fluorinated monoclinic HfO2(-111), with 18.3 F per nm², surface Hf atom (bonded to 4 F and 4 O; 2.2 Å below the adsorbate-free surface's top heavy atom) beside intact adsorbed SiHMe3, coverage 0.76 per nm² | HSE06 ΔSCF on r2SCAN+rVV10 geometries (remark: its lab check passed, but had no case like this; the surface is metastable, as it has a lower form; a bond of the surface opens; less sure for a transition metal in a compound) | Hf 4f7/2 chemical shift referenced to the substrate's own Hf 4f7/2 line 1.02 eV